Calculated properties

[OFR2] Zr2HfC2N (space group P-3m1): E_form = -1.44 eV per atom
[DFT (r2SCAN)] Mo4SiCN2 (space group Pmm2): electrical resistivity at 300 K = 31.3 uOhm cm
[DFT-PBEsol] Au2SnS2Se (space group Cmc21): bulk modulus K = 14 GPa
[PET-OMat-S (machine-learned potential)] NbW (space group Fd-3m): lowest optical phonon frequency at Γ (imaginary shown as negative) = 161.2 cm⁻¹